| formula | theory | activation barrier with respect to the separately adsorbed reactants [eV] |
|---|---|---|
| conversion of adsorbed CH2C(CH)O and adsorbed oxygen into adsorbed CH2C(C)O and adsorbed OH on Ru(10-11) | RPBE//rev-vdW-DF2 | 1.42 |